According to MACE-MPA-0 (machine-learned potential), the Fe-Co-Ni compound FeCoNi2 [P4/mmm] has a cell volume per atom of 11.2 A^3/atom.
At the PET-OMat-S (machine-learned potential) level, the Ta-Ni-Al compound TaNi3Al2 [P4/mmm] shows a ΔH_f of -0.51 eV/atom.
At the HISS level, a sheet of NiO2 (two layers, turned 180°, O over Ni) shows a theoretical E_g^dir of 3.684 eV.
According to PBEsol, the yttrium titanium oxide Y3TiO [Pm-3m] has a ΔH_f of -1.09 eV/atom.
According to PBEsol, Co3Ni [C2/m] has a DOS within ~0.4 eV of E_F of 1.155 states/eV per atom, a spin polarization near the Fermi level of -62.22 % and a largest single-site spin moment (m_max) of 1.612 Bohr magnetons.
As measured, BaSi2 (Pnma) has a band gap of 1.3 eV. According to r2SCAN, barium silicide [P6/mmm] has a theoretical energy gap of 0.00 eV.
As measured, GeO2 (P42/mnm) has a refractive index of 2.05 (tetragonal, rutile). At the r2SCAN level, rutile germanium(IV) oxide shows a threshold energy for strong absorption (10 per micrometer) of 5.017 eV, a spectral reflectance at 589 nm of 11.24 %, a real refractive index (589 nm) of 2.009, an absorption index k at 589 nm of 0.000, a real refractive index (193 nm) of 2.245 and an absorption index k at 193 nm of 0.277.
According to r2SCAN, the niobium chromium boride NbCrB3 [C2/m] (2:2 superlattice) has a net magnetic moment μ of 0.34 Bohr magnetons per atom.
According to PET-OMat-S (machine-learned potential), Sr4Hg3Ga [Pmm2] has a ΔH_f of -0.46 eV/atom.
At the PBEsol+U level, the yttrium titanium germanide YTiGe [P4/nmm] shows a DOS within ~0.4 eV of E_F of 1.065 states/eV per atom.
According to MACE-MPA-0 (machine-learned potential), Cr3Co [Pm-3n] has a cell volume per atom of 11.6 A^3/atom.
At the vdW-DF level, LaCuInGa2 [Imm2] shows a DOS within ~0.4 eV of E_F of 0.328 states/eV per atom.
At the PBEsol level, ScTiGa [P4/nmm] shows a ΔH_f of -0.46 eV/atom.
According to HSE06, Al2SeS [Cmmm] (1:1 superlattice) has a ΔH_f of -0.70 eV/atom.
According to PBEsol, the Ti-Pb compound Ti3Pb [Pm-3n] has a cell volume per atom of 17.9 A^3/atom.
According to r2SCAN, yttrium diselenide [Immm] (remark: doubtful: the cell's symmetry or starting geometry may have kept it from a lower structure) has a spectral reflectance at 589 nm of 13.13 %, a real refractive index (589 nm) of 2.026 and an absorption index k at 589 nm of 0.416.
According to HSE06, the yttrium hafnium nitride YHf2N3 [P-3m1] has a DOS within ~0.4 eV of E_F of 0.210 states/eV per atom.
According to MACE-MPA-0 (machine-learned potential), LaSc3As2P2 [Cmmm] (1 + 1 superlattice) has a ΔH_f of -1.41 eV/atom.
According to r2SCAN, the Rh-Sn-Pb compound RhSnPb [Pba2] (2:2 superlattice) has a ΔH_f of -0.25 eV/atom.
According to r2SCAN+D3(BJ), NbSeS [P3m1] (3 + 3 superlattice) has a calculated density of 5.370 g/cm3, a mean nearest-neighbour (NN) spacing of 2.527 Å, a unit-cell parameter a of 3.419 Å, a length of lattice vector c of 18.69 Å, a mean S–neighbor distance (3 nearest neighbors) of 2.478 Å and a mean Se–neighbor distance (3 nearest neighbors) of 2.591 Å.
At the HSE06 level, A15 W3Si [Pm-3n] shows a ΔH_f of -0.04 eV/atom.
At the HSE06 level, La2Y2GePTe2 [Cmmm] (3:3 superlattice) shows a theoretical energy gap of 0.00 eV.
At the r2SCAN level, Cs5KSb2 [P-6m2] shows a cell volume per atom of 53.8 A^3/atom.
According to HISS, the yttrium tin germanide Y2SnGe [C2/m] (2:2 superlattice) has a DOS within ~0.4 eV of E_F of 0.399 states/eV per atom.